Ruddlesden-Popper Ba2RuO4: theory against experiment

Lattice constant a: experiment: 3.99 Å (K2NiF4 type, powder, synthesised at 65 kbar and 1200 C, x-ray diffraction) | calculated: GGA-PBEsol 3.932 Å; GGA-PBE 4.015 Å
Lattice constant c: experiment: 13.43 Å (K2NiF4 type, powder, synthesised at 65 kbar and 1200 C, x-ray diffraction) | calculated: GGA-PBEsol 13.31 Å; GGA-PBE 13.56 Å